First-principles data

* a Zn vacancy near the interface of amorphous Al2O3 on ZnO(11-20), 2.3 Å into the ZnO from interface 1: HISS (remark: one site in one model; a metastable level in HSE06; the same calculation in HSE06 missed its lab check) transition level above valence band of ZnO (+1/0) 2.11 eV, transition level above valence band of ZnO (0/-1) 1.36 eV